First-principles data

| crystal | symmetry | system | method | remark | ¹⁷⁷Hf A-tensor eigenvalue of smallest magnitude [MHz] | ¹⁷⁷Hf HFC principal value A$_{ii}$ (second largest in magnitude) [MHz] | principal component of A(¹⁷⁷Hf) with the largest absolute value [MHz] |
|---|---|---|---|---|---|---|---|
| monoclinic HfO2 | P21/c | N on O's site next to Sc on Hf's site, charge +1, spin 1/2, on the O site with 3 Hf at a mean 2.08 Å, about C1 symmetry, nucleus: Hf with 7 O at 2.03 to 2.25 Å, 3.09 Å from the atom with the most spin | hybrid DFT (HSE06) | the isotropic part lacks core polarization | 23.2 | 23.6 | 30.8 |